Computed values

* (001)-oriented Mg2GeO4 surface (space group Fddd), 8.1 Å thick film: HISS computed smallest direct gap 5.526 eV; vs lab value: Mg2GeO4 (spinel, Fd-3m): optical gap 5.1 eV (film, spectroscopic ellipsometry)
* KGaH2 (space group Cmcm): DFT-r2SCAN computed smallest direct gap 1.465 eV
* (110)-oriented FrCdI3 surface (space group C2/m), 17.4 Å thick film: DFT-PBEsol computed smallest direct gap 2.832 eV
* (11-20)-oriented KNaTeBr6 surface (space group P312), 14.7 Å thick film: DFT-HSE06 computed smallest direct gap 2.115 eV
* GaAlSb2 (space group I-42d): DFT-HSE06 computed smallest direct gap 1.493 eV
* Sr2ScO3Cl (space group P4/nmm): DFT-PBEsol computed smallest direct gap 4.146 eV
* (010)-oriented Ge3SiC surface (space group Cm), 7.3 Å thick film: DFT-HSE06 computed smallest direct gap 0.860 eV
* Gd2S3-type Sc2O3 (space group Pnma): HISS computed smallest direct gap 4.860 eV; vs lab value: Sc2O3 (cubic, Ia-3): band gap 6.0 eV
* CaMgP (space group I4/mmm), (100) surface, 8.2 Å film: DFT-HSE06 computed smallest direct gap 0.767 eV
* MgMn2O8 (space group P-3m1): HSE06+D3 (remark: doubtful: it relaxed to a cell whose proportions differ from the given one's by over 8%) computed smallest direct gap 3.055 eV, hole mass (harmonic mean over directions) 3.047 m_e
* (010)-oriented Ag2SnSSe2 surface (space group Cmc2_1), 10.9 Å thick film: DFT (LDA) computed smallest direct gap 0.614 eV
* Ge3AsP2 (space group C2/m): r²SCAN+D3(BJ) computed smallest direct gap 0.909 eV
* (11-20)-oriented YScCTe surface (space group P6_3mc), 9.2 Å thick film: DFT-HSE06 computed smallest direct gap 1.079 eV
* Ba2CaUO6 (space group P2_1/c): DFT-HSE06 computed smallest direct gap 4.229 eV
* CaSn2O3 (space group Pnma), sheet, 2 layers: TPSS computed smallest direct gap 1.860 eV
* (001)-oriented AgBS2 surface (space group C2/c), 9.2 Å thick film: DFT-HSE06 computed smallest direct gap 3.301 eV
* MgPbSe2 (space group R3m), (11-20) surface, 12.0 Å film: sX-LDA computed smallest direct gap 1.873 eV
* (100)-oriented ZnTa2O6 surface (space group Imm2), 8.4 Å thick film: DFT-HSE06 computed smallest direct gap 4.875 eV; vs lab value: bulk ZnTa2O6 (Pbcn): band gap 4.36 eV
* (100)-oriented CsLiI2 surface (space group P4/nmm), 11.0 Å thick film: DFT-HSE06 computed smallest direct gap 4.851 eV
* BaCdOS (space group P63mc), (11-20) surface, 8.3 Å film: DFT-HSE06 computed smallest direct gap 3.183 eV
* geikielite (MgTiO3) (space group R-3), (10-11) surface, 12.5 Å film: DFT-PBEsol computed smallest direct gap 3.471 eV; vs lab value: bulk MgTiO3 (R-3): band gap 3.7 eV (298 K)
* (110)-oriented Tl2TeCl2Br4 surface (space group C2/m), 11.9 Å thick film: r²SCAN+rVV10 computed smallest direct gap 2.567 eV
* (11-20)-oriented KBiSSe surface (space group R3m), 8.3 Å thick film: DFT-HSE06 computed smallest direct gap 2.643 eV
* MgHg3Te4 (space group R3m): DFT-r2SCAN (remark: doubtful: the gap is so narrow that the bands may be crossed or inverted) computed smallest direct gap 0.029 eV